crystal; case; functional; top interlayer relaxation Δd_12 (negative = contraction) [%]
L12 Al3Lu(111) with a flat, clean surface; primitive surface unit cell; DFT (r2SCAN); 2.4
Al-terminated θ-CuAl2(001) with a flat, clean surface; periodic surface cell of 144 Å²; DFT (r2SCAN); -19.9
hcp Ru(10-12) with a flat, clean surface; cut with its top layer 0.53 Å above the next, primitive surface cell; DFT (r2SCAN); 1.2
bare, flat fcc Cu(111) surface; primitive surface unit cell; DFT (r2SCAN); -1.1
clean, atomically smooth (111) surface of body-centered cubic molybdenum; primitive surface unit cell; DFT (r2SCAN); -20.6
PtSi (MnP-type) (001) plane, Si-terminated, no roughness or adsorbates; terminated with the top layer 0.98 Å above the next ((Si)) layer, (1×1) surface cell; DFT (r2SCAN); -22.1
bcc W(110) with a flat, clean surface; primitive surface cell; DFT (r2SCAN); -3.7
IrSi (MnP-type) (101) plane, Si-terminated, no roughness or adsorbates; cut with its top layer 0.52 Å above the next (Si) layer, termination variant 1, primitive surface cell; DFT (r2SCAN); -16.6
Al-terminated Os2Al3-type Ru2Al3(101) with a flat, clean surface; cut with its top layer 0.60 Å above the next (Ru) layer, primitive surface cell; DFT (r2SCAN); 0.9
NiSi (MnP-type) (001) plane, Si-terminated, no roughness or adsorbates; terminated with the top layer 0.93 Å above the next ((Si)) layer, (1×1) surface cell; DFT (r2SCAN); -10.3
Si-terminated B20 CoSi(110) with a flat, clean surface; cut with its top layer 0.39 Å above the next (Si) layer, primitive surface cell; DFT (r2SCAN); 1.0
fcc Ir(221) with a flat, clean surface; primitive surface cell; DFT (r2SCAN); -8.8
RhSi (MnP-type) (100) plane, Si-terminated, no roughness or adsorbates; terminated with the top layer 1.01 Å above the next ((Rh)) layer, (1×1) surface cell; DFT (r2SCAN); -13.8
Si-terminated C40 NbSi2(10-11) with a flat, clean surface; cut with its top layer 0.50 Å above the next (Nb/Si) layer, primitive surface cell; DFT (r2SCAN); 0.8
bare, flat fcc Rh(322) surface; primitive surface unit cell; DFT (r2SCAN); -9.9
Ti-terminated L10 TiAl(110) with a flat, clean surface; primitive surface cell; DFT (r2SCAN); -10.2